Computed values

PBE predicts that ordered SnPbSe<sub>0.5</sub>S<sub>1.5</sub> (space group I4/mmm) (remark: doubtful: it includes the strain energy of another functional's geometry) has an energy of mixing from SnPbSe2 and SnPbS2 in the P4/mmm structure of 4.030 meV/atom.